Calculated properties

germanium, C_Ge, BTE-RTA at 300 K, neutral defect density of 1e20 cm^-3 by r2SCAN + T-matrix and Boltzmann transport (remark: this method missed its lab check) => frequency at which the cumulative κL reaches 50% of its total 1.3 THz, phonon mean free path at 50% cumulative thermal conductivity 590 nm
wurtzite AlN (P63mc), Li on Al's site, neutral, 2 unpaired electrons, 1e20 defects/cm³, 300 K, relaxation-time approximation by r2SCAN + T-matrix and Boltzmann transport (remark: this method missed its lab check; leaves out scattering by the defect's spin or reorientation; the change in the bonds probably reaches beyond the atoms calculated; rough, as its electronic state depends on the k-points) => frequency at which the cumulative κL reaches 50% of its total 3.2 THz, phonon mean free path at 50% cumulative thermal conductivity 450 nm
4H-silicon carbide, Fᵢ, 4H polytype, -1 charge state, defect concentration 1×10²⁰ cm⁻³, free-carrier scattering neglected, RTA at 300 K by HSE06 (partly with r2SCAN force constants) + T-matrix and Boltzmann transport (remark: the same calculation in r2SCAN missed its lab check on dopants that give free carriers; the defect's scattering is probably a little low; from a small supercell, whose images affect the defect strongly) => frequency at which the cumulative κL reaches 50% of its total 4.1 THz, phonon mean free path at 50% cumulative thermal conductivity 960 nm
indium(III) phosphide, Mo_In, charge state +1, 2 unpaired electrons, free-carrier scattering neglected, defect concentration 1 × 10²⁰ cm⁻³, T = 300 K, RTA by PBEsol (partly with r2SCAN force constants) + T-matrix and Boltzmann transport (remark: the same calculation in r2SCAN missed its lab check on dopants that give free carriers; the defect's scattering is probably a little low; leaves out scattering by the defect's spin or reorientation) => frequency at which the cumulative κL reaches 50% of its total 1.2 THz, phonon mean free path at 50% cumulative thermal conductivity 530 nm
rutile stannic oxide, P_Sn, charge state +1, free-carrier scattering neglected, defect concentration 1 × 10²⁰ cm⁻³, T = 300 K, RTA by HSE06 (partly with r2SCAN force constants) + T-matrix and Boltzmann transport (remark: the same calculation in r2SCAN missed its lab check on dopants that give free carriers; the defect's scattering is probably a little low) => frequency at which the cumulative κL reaches 50% of its total 2.5 THz, phonon mean free path at 50% cumulative thermal conductivity 94 nm
gallium(III) arsenide, Y_Ga, BTE-RTA at 300 K, neutral defect density of 1e20 cm^-3 by HSE06 (partly with r2SCAN force constants) + T-matrix and Boltzmann transport (remark: the same calculation in r2SCAN missed its lab check; from a small supercell, whose images affect the defect strongly) => frequency at which the cumulative κL reaches 50% of its total 2.2 THz, phonon mean free path at 50% cumulative thermal conductivity 97 nm
zinc-blende GeSi (F4̄3m), Y_Si, chemically ordered cell, 1E20 defects/cc, each of charge +1, Y relaxes away from the substitutional site, carrier scattering of phonons omitted, single-mode RTA, 300 K by HSE06 (partly with r2SCAN force constants) + T-matrix and Boltzmann transport (remark: the same calculation in r2SCAN missed its lab check on dopants that give free carriers; rough, as its electronic state depends on the k-points; the real, disordered material conducts heat much less well) => frequency at which the cumulative κL reaches 50% of its total 1.1 THz, phonon mean free path at 50% cumulative thermal conductivity 740 nm
cubic indium sesquioxide, Cuᵢ, charge state +1, free-carrier scattering neglected, defect concentration 1 × 10²⁰ cm⁻³, T = 300 K, RTA by HSE06 (partly with r2SCAN force constants) + T-matrix and Boltzmann transport (remark: the same calculation in r2SCAN missed its lab check on dopants that give free carriers; the defect's scattering is probably a little low) => frequency at which the cumulative κL reaches 50% of its total 1.3 THz, phonon mean free path at 50% cumulative thermal conductivity 84 nm
β-Ga2O3 (C2/m), Al on Ga's site, tetrahedral Ga site, neutral, 1e20 defects/cm³, 300 K, relaxation-time approximation by r2SCAN + T-matrix and Boltzmann transport (remark: this method missed its lab check) => frequency at which the cumulative κL reaches 50% of its total 2.2 THz, phonon mean free path at 50% cumulative thermal conductivity 86 nm
zinc-blende GaP (F-43m), B on P's site, charge -2, no free-carrier scattering, 1e20 defects/cm³, 300 K, relaxation-time approximation by r2SCAN + T-matrix and Boltzmann transport (remark: this method missed its lab check on dopants that give free carriers; the defect's scattering is probably a little low) => frequency at which the cumulative κL reaches 50% of its total 1.9 THz, phonon mean free path at 50% cumulative thermal conductivity 820 nm
indium gallium zinc oxide (R3m), Be_Zn, ordered crystal model, 1E20/cm3 uncharged defects, 300 K, relaxation-time approx. by HSE06 (partly with r2SCAN force constants) + T-matrix and Boltzmann transport (remark: the same calculation in r2SCAN missed its lab check; the real, disordered material conducts heat much less well) => frequency at which the cumulative κL reaches 50% of its total 1.7 THz, phonon mean free path at 50% cumulative thermal conductivity 200 nm
magnesia, Sn_Mg, BTE-RTA at 300 K, neutral defect density of 1e20 cm^-3 by HSE06 (partly with r2SCAN force constants) + T-matrix and Boltzmann transport (remark: the same calculation in r2SCAN missed its lab check) => frequency at which the cumulative κL reaches 50% of its total 6.3 THz, phonon mean free path at 50% cumulative thermal conductivity 22 nm
cubic boron phosphide, Ga_B, BTE-RTA at 300 K, neutral defect density of 1e20 cm^-3 by HSE06 (partly with r2SCAN force constants) + T-matrix and Boltzmann transport (remark: the same calculation in r2SCAN missed its lab check) => frequency at which the cumulative κL reaches 50% of its total 3.3 THz, phonon mean free path at 50% cumulative thermal conductivity 420 nm
m-hafnium dioxide, W_Hf, charge state +2, free-carrier scattering neglected, defect concentration 1 × 10²⁰ cm⁻³, T = 300 K, RTA by r2SCAN + T-matrix and Boltzmann transport (remark: this method missed its lab check on dopants that give free carriers; the defect's scattering is probably a little low; the change in the bonds probably reaches beyond the atoms calculated; the host's anharmonic force constants fit less well than usual) => frequency at which the cumulative κL reaches 50% of its total 2.2 THz, phonon mean free path at 50% cumulative thermal conductivity 42 nm
zinc-blende ZnSe (F-43m), Sn on Zn's site, charge +2, no free-carrier scattering, 1e20 defects/cm³, 300 K, relaxation-time approximation by HSE06 (partly with r2SCAN force constants) + T-matrix and Boltzmann transport (remark: the same calculation in r2SCAN missed its lab check on dopants that give free carriers; the defect's scattering is probably a little low; the change in the bonds probably reaches beyond the atoms calculated) => frequency at which the cumulative κL reaches 50% of its total 1.3 THz, phonon mean free path at 50% cumulative thermal conductivity 120 nm
indium(III) nitride, Ga_In, BTE-RTA at 300 K, neutral defect density of 1e20 cm^-3 by r2SCAN + T-matrix and Boltzmann transport (remark: this method missed its lab check) => frequency at which the cumulative κL reaches 50% of its total 1.8 THz, phonon mean free path at 50% cumulative thermal conductivity 380 nm
α-aluminium oxide (R3̄c), W_Al, charge q = 0, 2S = 3, n_def = 1×10²⁰ cm⁻³, T = 300 K, BTE-RTA by r2SCAN + T-matrix and Boltzmann transport (remark: this method missed its lab check; leaves out scattering by the defect's spin or reorientation; may not be converged in the phonon mesh) => frequency at which the cumulative κL reaches 50% of its total 5.4 THz, phonon mean free path at 50% cumulative thermal conductivity 27 nm
carbon (Fd3̄m), Pt_C, charge state +2, free-carrier scattering neglected, defect concentration 1 × 10²⁰ cm⁻³, T = 300 K, RTA by HSE06 (partly with r2SCAN force constants) + T-matrix and Boltzmann transport (remark: the same calculation in r2SCAN missed its lab check on dopants that give free carriers; from a small supercell, whose images affect the defect strongly) => frequency at which the cumulative κL reaches 50% of its total 13 THz, phonon mean free path at 50% cumulative thermal conductivity 170 nm
diamond cubic Si (Fd-3m), C on Si's site, neutral, 1e20 defects/cm³, 300 K, relaxation-time approximation by PBEsol (partly with r2SCAN force constants) + T-matrix and Boltzmann transport (remark: the same calculation in r2SCAN missed its lab check) => frequency at which the cumulative κL reaches 50% of its total 1.8 THz, phonon mean free path at 50% cumulative thermal conductivity 1200 nm
gallium(III) nitride, Bi_Ga, BTE-RTA at 300 K, neutral defect density of 1e20 cm^-3 by r2SCAN + T-matrix and Boltzmann transport (remark: this method missed its lab check) => frequency at which the cumulative κL reaches 50% of its total 4.1 THz, phonon mean free path at 50% cumulative thermal conductivity 110 nm
c-boron nitride, nitrogen vacancies, charge state +1, free-carrier scattering neglected, defect concentration 1 × 10²⁰ cm⁻³, T = 300 K, RTA by PBEsol (partly with r2SCAN force constants) + T-matrix and Boltzmann transport (remark: the same calculation in r2SCAN missed its lab check on dopants that give free carriers; the defect's scattering is probably a little low; from a small supercell, whose images affect the defect strongly; a lower structure may have been missed; this charge state may not be the stable one) => frequency at which the cumulative κL reaches 50% of its total 6.4 THz, phonon mean free path at 50% cumulative thermal conductivity 530 nm
zinc-blende AlAs (F-43m), Ge on As's site, charge -1, no free-carrier scattering, 1e20 defects/cm³, 300 K, relaxation-time approximation by PBEsol (partly with r2SCAN force constants) + T-matrix and Boltzmann transport (remark: the same calculation in r2SCAN missed its lab check on dopants that give free carriers; the defect's scattering is probably a little low; the change in the bonds probably reaches beyond the atoms calculated) => frequency at which the cumulative κL reaches 50% of its total 1.9 THz, phonon mean free path at 50% cumulative thermal conductivity 380 nm
wurtzite BeO (P63mc), In on Be's site, charge +1, no free-carrier scattering, 1e20 defects/cm³, 300 K, relaxation-time approximation by r2SCAN + T-matrix and Boltzmann transport (remark: this method missed its lab check on dopants that give free carriers; the defect's scattering is probably a little low) => frequency at which the cumulative κL reaches 50% of its total 11 THz, phonon mean free path at 50% cumulative thermal conductivity 38 nm
wurtzite ZnO (P63mc), B on Zn's site, charge +1, no free-carrier scattering, 1e20 defects/cm³, 300 K, relaxation-time approximation by PBEsol (partly with r2SCAN force constants) + T-matrix and Boltzmann transport (remark: the same calculation in r2SCAN missed its lab check on dopants that give free carriers; the defect's scattering is probably a little low) => frequency at which the cumulative κL reaches 50% of its total 1.8 THz, phonon mean free path at 50% cumulative thermal conductivity 140 nm